Calculated properties

Q: What does G0W0@ωB97X-D3(BJ)//ωB97X-D3(BJ) give for gaseous Sn(OH)(dmamp) (name: (1-dimethylamino-2-methyl-2-propoxo)(hydroxo)tin) (remark: not checked against measurements)?
A: The negative of the energy of occupied level 8 relative to vacuum, counted from the highest, degenerate levels grouped is 12.3 eV, the negative of the energy of occupied level 9 relative to vacuum, counted from the highest, degenerate levels grouped is 12.8 eV, the negative of the energy of occupied level 10 relative to vacuum, counted from the highest, degenerate levels grouped is 13.2 eV, the negative of the energy of occupied level 11 relative to vacuum, counted from the highest, degenerate levels grouped is 13.7 eV, the negative of the energy of occupied level 12 relative to vacuum, counted from the highest, degenerate levels grouped is 14.1 eV and the negative of the energy of occupied level 13 relative to vacuum, counted from the highest, degenerate levels grouped is 14.4 eV.

Task: estimate the HSE06 result for a ruthenium interstitial defect in alpha-alumina (R-3c) (charge -1, spin 1/2, about C1 symmetry, nucleus: O with 4 Al at 1.88 to 2.11 Å and 1 Ru at 2.52 Å, 2.52 Å from the atom with the most spin) (remark: this charge is never the stable one).
Answer: oxygen-17 hyperfine interaction tensor eigenvalue closest to zero -27.7 MHz, intermediate-magnitude principal value of the ¹⁷O hyperfine tensor -28.0 MHz, ¹⁷O A-tensor eigenvalue of largest magnitude -39.3 MHz and core contribution to the ¹⁷O Fermi contact term 2.39 MHz

Q: What does r²SCAN give for a Zn atom (with a share of the trapped electrons; neighbours O at 1.96 and 2.00 Å; H at 2.09 Å; nearest metal Zn at 2.46 Å; 1.55 Å from the defect) at an O vacancy holding one H (charge -1; as H on metal; the missing O was bonded to 4 Zn; nearest metals Zn at 1.6 Å, Zn at 1.8 Å, Zn at 2.1 Å, Zn at 2.3 Å and Zn at 3.1 Å) in amorphous Ga-Zn oxide (Ga:Zn = 1:5) (remark: not checked against measurements; a learned potential made the glass; it may ionize in a larger cell; metals trap two of the electrons, and in HSE06 such forms are almost never as stable as charge +1; without the cell's charged background, about 0.2 eV higher per unit of positive charge; with the core hole its sign may differ)?
A: The Zn 1s BE shift (initial state only) vs. mean Zn BE of the defect-free film is 0.81 eV and the initial-state zinc 1s core-electron binding energy minus that of the same atom without the defect is 0.77 eV.

Task: estimate the PBEsol on HSE06 geometries result for Ca on Si's site in 4H-SiC (P63mc) (4H polytype, charge -1, spin 1/2, on the quasi-cubic site of Si, about Cs symmetry, nucleus: C with 4 Si at 1.87 to 1.90 Å, 2.73 Å from the atom with the most spin, mean of 2 alike).
Answer: isotropic HFCC for ¹³C 9.79 MHz, anisotropic ¹³C HFC A_aniso (A∥ = A_iso + 2A_aniso) 6.12 MHz and atomic spin population (Voronoi partitioning) 0.055 electrons

Task: estimate the PBEsol result for the band of the Hf-O stretch of O bonded to two Hf (mixed with the Hf-O stretch of OH bonded to two Hf; one mode per cell) at the reacting site before the step O-H* + O-HfCl3* → (O)2HfCl2* + HCl (earlier: HfCl4 binds at O-H and loses Cl as HCl) on a-HfO2 with 6.7 surface OH sites per nm² (slab model with a cell area of 1.2 nm²) (remark: such values missed their lab check in r2SCAN+rVV10; one small patch, and a learned potential made the glass; less sure, as it couples to atoms that were held).
Answer: band position (harmonic approximation) 438 cm⁻¹

Q: What does DD-r2SCAN give for a complex of bismuth on a lattice site and platinum on a lattice site in c-silicon (total spin moment of 1 μB in the 0 charge state and 0 μB in the -1 charge state, with a metastable structure in the -1 charge state) (remark: the spin is unsure; such values missed their lab check)?
A: The vertical transition energy for radiative electron capture, initial charge state 0 is 0.20 eV, the Franck-Condon photoionization energy for electron release from charge -1 is 0.34 eV, the vertical optical emission energy, defect to valence band, charge -1 before capture is 0.80 eV and the vertical optical ionization energy, hole to the valence band, initial charge state 0 is 0.95 eV.

Task: estimate the r²SCAN result for a complex of germanium on a lattice site and oxygen on a lattice site in cubic diamond (carbon) (charge -2, Cs symmetry, atom: the defect's O, with 1 C and 1 Ge as neighbours).
Answer: single-atom spring constant k_max along the stiffest direction with all other atoms clamped 104.9 eV/Å², self-force constant along the middle principal axis with the rest of the lattice frozen 28.6 eV/Å² and smallest eigenvalue of the on-site force-constant matrix with all other atoms held fixed 6.17 eV/Å²

Task: estimate the HSE06 result for the germanium interstitial (Ge_i) in the vicinity of the interface between HfO2/SiO2 and Si0.75Ge0.25(001) coherently strained to silicon (0.3 Å into the Si0.75Ge0.25 from interface 4, the lower (001) face of Si0.75Ge0.25 against SiO2, bonded to 3 Ge + 2 Si at charge +2, bonded to 1 Ge + 1 H + 1 Si at charge -1) (remark: one site in one model; one charge is only metastable; the defect moves or rebonds away from this site; this method missed its lab check; includes rebonding).
Answer: ε_vert(+1→0) − E_VBM(Si0.75Ge0.25) 0.62 eV, relaxation energy after the vertical transition from charge +1 to 0 1.04 eV and mass-weighted structural difference between the equilibrium geometries in charge states +1 and 0 11.6 amu^½ Å

Q: What does r²SCAN give for Cd on Si's site in zinc-blende GeSi (F-43m) (ordered model, charge -2)?
A: The separation between the cadmium atom and each of its 4 nearest germanium atoms is 2.52 angstrom and the Cd–Ge stretching force constant for the 4 nearest Ge neighbors is 6.6 eV/Å².

Q: What does r²SCAN give for an O atom (bonded to 3 In and 1 Ga; 3.24 Å from the defect) at an O vacancy (charge 0; the missing O was bonded to 2 In and 2 Ga; nearest metals Ga at 1.7 Å, In at 2.3 Å, Ga at 2.4 Å, In at 2.5 Å and Ga at 3.5 Å) in amorphous indium-gallium oxide (3:1 In:Ga) (remark: not checked against measurements; a learned potential made the glass; the structure isn't a minimum in HSE06; it may ionize in a larger cell; with the core hole its sign may differ)?
A: The O 1s BE shift (initial state only) vs. mean O BE of the defect-free film is 0.14 eV and the initial-state oxygen 1s core-electron binding energy minus that of the same atom without the defect is -0.08 eV.

Q: What does harmonic transition-state theory on RPBE//rev-vdW-DF2 give for the reaction Ni(CH2CHCH2)(Cp)* → Ni(cyclo[CCHCHCHCH])(CH2CHCH2)* + H* on Al/Ni-terminated NiAl(110) precovered with 4.3 C2H5 per nm² (periodic surface cell of 0.94 square nanometres) (remark: the layer rearranges into a higher form than its reference, and a lower one may exist; may be too fast, as any rise to the separated fragments isn't counted)?
A: The log₁₀ of the reaction probability per gas-surface collision at 300 °C, without blocking by the layer is -31.3.

Task: estimate the HSE06 ΔSCF on r2SCAN geometries result for a complex of a calcium-for-zirconium substitution and a vacancy on the oxygen sublattice in monoclinic zirconia (charge 0, on the O site with 3 Zr at 2.05 to 2.16 Å, atom: Zr with 6 O at 2.03 to 2.16 Å, 2.3 Å from the defect) (remark: such values missed their lab check, which had only other elements).
Answer: Zr 3d core-level shift relative to the perfect crystal 0.24 eV

Task: estimate the r2SCAN+rVV10 result for (Mg, Si)-codoped Al0.67Sc0.33N in the rocksalt structure (8.33% and 8.33% of cation sites, respectively) (relaxed lattice parameters and positions (zero stress), one Al24Sc16Si4Mg4N48 SQS, no configurational averaging) (remark: this method missed its lab check).
Answer: energy above the wurtzite phase 129.2 meV per formula unit

Task: estimate the r2SCAN+rVV10 result for a top Zr atom (originally bonded to 6 F; already out on the surface, 6.4 Å from its lattice site) carrying 4 HCOO (the surface has 4 F fewer) on fluorinated (-111) surface of monoclinic ZrO2 with 18.0 F atoms per nm² (reconstructed surface, 1.33 nm² cell) (remark: the surface has many rebuilt forms, and lower ones may exist; the surface is metastable, as it has a lower form).
Answer: Bader partial charge on the zirconium atom 2.81 e, summed ligand Bader charge -2.70 e, outward relaxation of the Zr atom 0.36 angstrom, smallest bond length linking the zirconium atom to the surface 2.14 angstrom and number of unbroken bonds between the Zr atom and the surface 1

Q: What does HSE06 give for a complex of a tin-for-silicon substitution and interstitial oxygen in alpha-quartz silica (P3221) (most stable geometry for each charge state) (remark: not checked against measurements)?
A: The (0/+) charge transition level above the VBM is 1.75 eV, the rate of change with pressure of E_T − E_V for the (+1/0) level is 18 meV/GPa and the d(E_C − E_T)/dp, +1/0 level is 88 meV/GPa.

Q: What does PBE0-D3(BJ)//ωB97X-D3(BJ) give for the vapor-phase ligand metathesis of GaF3 with SiH(CH3)3 giving GaHF2 and SiF(CH3)3 (remark: not checked against measurements)?
A: The enthalpic barrier at 298 K from infinitely separated reactants along the singlet reaction path is -23.0 kJ/mol.

Q: What does r²SCAN give for an iron-for-titanium substitution in titanium monosilicide (Pnma)?
A: The Bader charge on Fe is 0.34 e, the magnetic moment on the Fe atom is 2.66 μB, the Ω_rel is -3.0 Å3, the minimum Fe-Si distance is 2.51 angstrom and the minimum Fe-Ti distance is 3.17 angstrom.

Task: estimate the harmonic transition-state theory on RPBE//rev-vdW-DF2 result for the reaction Ru(CH2CHCHCH2)(PhEt)* + O* → Ru(CH2CHCHCH)(PhEt)* + OH* on Ru(0001) (PhEt: ethylbenzene) (remark: a bond is so stretched that an adsorbate may be little more than its pieces; the barrier may be far too high, as the path may not begin at the reactant's lowest pose).
Answer: lg(k_f/s⁻¹) at 200 °C, site-normalised, unit coverages -9.2, lg(k_f/s⁻¹) at 300 °C, site-normalised, unit coverages -5.6 and lg(k_f/s⁻¹) at 400 °C, site-normalised, unit coverages -3.0

Task: estimate the r2SCAN+rVV10 result for Hf0.5Zr0.5O2:Gd (Pca2₁, 12.5% cation-site substitution, 3.12% of O sites vacant for charge balance) ((111) layer, 0% biaxial strain, one quasi-random Hf14Zr14Gd4O62 structure, lowest polarization-inversion path found with no constraint on the path, 32 formula units) (remark: not checked against measurements).
Answer: polarisation switching barrier 60.8 meV per formula unit

Task: estimate the r2SCAN+rVV10 result for tetragonal SrTiO3(001) with SrO termination, initially bare, after exchange of 2.5 O/nm², each for 2 Cl (in-plane supercell area: 1.21 nm2) (remark: a rebuilt layer, which a real surface needn't reach; from a provisional projection).
Answer: baseline mean ICOHP per surviving Sr–O back bond, prior to modification, surface Sr that goes on to bond 2 added Cl -0.61 eV and bond-averaged ICOHP for intact back bonds from surface Sr with 2 added Cl to neighboring O, after modification -0.61 eV

Q: What does r²SCAN give for a Ga atom (with a share of the trapped electrons; neighbours O at 1.88, 1.93 and 1.96 Å; nearest metal Zn at 2.65 Å; 1.74 Å from the defect) at an O vacancy holding one H (charge -1; as H on metal; the missing O was bonded to 1 In, 1 Ga and 1 Zn; nearest metals Zn at 1.7 Å, Ga at 1.7 Å, In at 2.3 Å, In at 2.8 Å and Zn at 3.2 Å) in amorphous In-Ga-Zn oxide (In:Ga:Zn = 2:1:3) (remark: a learned potential made the glass; it may ionize in a larger cell; metals trap two of the electrons, and in HSE06 such forms are almost never as stable as charge +1)?
A: The change in atomic-sphere s occupancy Δn_s (same atom, with the defect minus without) is 0.10.

Task: estimate the r2SCAN+rVV10 result for the reaction ZnEt2 → ZnEt* + Et* (dissociative adsorption) on bare wurtzite ZnO(10-10) (1.34 nm² cell).
Answer: TS distance between the Zn and O atoms that become bonded 3.23 angstrom, TS distance between the C and Zn atoms that become bonded 2.02 angstrom, d(Zn–C) at the TS (bond cleaved) 2.60 angstrom and ν_i(TS), lower bound 25 cm⁻¹

Task: estimate the r2SCAN+rVV10//rev-vdW-DF2 result for CH3CH2OH adsorbed on Ir(111) precovered with 1.9 hfac per nm² (1.61 nm² cell, hfac: hexafluoroacetylacetonate) (remark: the same calculation in rev-vdW-DF2 missed its lab check on clean surfaces).
Answer: energy of adsorption (negative = exothermic) -1.44 eV

Task: estimate the PBEsol on HSE06 geometries result for Ca on Ga's site next to Fe on Ga's site in wurtzite GaN (P63mc) (charge -1, spin 5/2, about Cs symmetry, nucleus: Ca with 4 N at 2.22 to 2.24 Å, part of the defect, 3.17 Å from the atom with the most spin) (remark: the isotropic part lacks core polarization).
Answer: a_iso for calcium-43 -0.96 MHz and anisotropic ⁴³Ca hyperfine constant b (A∥ = a + 2b) -0.22 MHz

Task: estimate the DD-RSH-CAM result for Ta on Zn's site in MgZn7Se8 (F-43m) (an ordered alloy, on the 4b site with 4 Se neighbours at a mean 2.47 Å).
Answer: highest stable charge state 3 e and minimum stable charge state 0.00 e

Task: estimate the r2SCAN with semicore states result for an O atom (bonded to 1 In, 1 Ga and 2 Zn at 1.83 to 2.36 Å) in amorphous oxide with a metal composition of In:Ga:Zn = 1:1:2 (sample 8, generated by quenching, no defect introduced) (remark: such values missed their lab check; a learned potential made the glass).
Answer: ¹⁷O C_Q -1.95 MHz

Q: What does RPBE//rev-vdW-DF2 give for the reaction SiH3Cl* → SiH2Cl* + H* on Ni/Si-terminated NiSi(111) precovered with 1.3 iPr-amd per nm² (1.54 nm² cell, iPr-amd: N,N'-diisopropylacetamidinate) (remark: an adsorbed state may be short-lived; getting through the layer probably has a higher barrier; no saddle, as the path falls straight to the products; the reactant is unbound in this method, so this means little)?
A: The E_a along the proposed path (from the adsorbed reactant) is 1.01 eV.

Q: What does r²SCAN give for Br segregant at the Σ3 (112)[1-10] STGB in bcc Mo (areal solute density 1/0.73 nm⁻²) (remark: this method missed its lab check)?
A: The segregation energy at the most stable site, relative to a substitutional site in bulk Mo (negative = favorable segregation) is -0.56 eV.

Q: What does r²SCAN give for the N_O substitutional defect near the Al2O3/Al0.25Ga0.75N(0001) interface (2.8 Å inside the a-Al2O3 layer, measured from interface 1 with the Ga-face (0001) of Al0.25Ga0.75N, site bonded to 4 Al atoms) (remark: one site in one model; shallow levels aren't counted; includes a wider rearrangement of the stack; its depth differs with its charge)?
A: The equilibrium charge state with E_F = E_VBM of Al0.25Ga0.75N is 2 e and the stable charge state at the CBM of Al0.25Ga0.75N is -1 e.

Task: estimate the PBEsol on r2SCAN+rVV10 geometries result for a tetragonal P4mm PbZr0.5Ti0.5O3(001) slab between two Rh-terminated RhAl(001) contacts held at the same potential (17 cation planes thick, ending in (Zr,Ti)O2, ordered alloy, CsCl-type RhAl strained to fit the film, abrupt single-domain model) (remark: the same calculation in r2SCAN+rVV10 missed its lab check; the electrode is strained by up to 5.2%; carriers spilled into the film in r2SCAN+rVV10, so barriers and fields reflect a pinned band edge, not the interface; includes any change in the interface's bonding).
Answer: switching-induced shift of the electron injection barrier (P away from minus toward the electrode) 1.32 eV

Task: estimate the r2SCAN+rVV10//rev-vdW-DF2 result for the reaction AlH3* → AlH2* + H* on Al/Ru-terminated RuAl(110) (remark: the same calculation in rev-vdW-DF2 missed its lab check; the slab's lower magnetic state isn't used).
Answer: energy barrier for the surface reaction from the adsorbed initial state 0.04 eV and E_TS − E(gas-phase reactant) -4.34 eV

Task: estimate the G0W0@ωB97X-D3(BJ)//ωB97X-D3(BJ) result for gaseous IrH(CO) (name: carbonylhydridoiridium) (remark: not checked against measurements).
Answer: negative of the energy of occupied level 7 relative to vacuum, counted from the highest, degenerate levels grouped 16.2 eV, negative of the energy of occupied level 8 relative to vacuum, counted from the highest, degenerate levels grouped 19.0 eV and negative of the energy of occupied level 9 relative to vacuum, counted from the highest, degenerate levels grouped 34.1 eV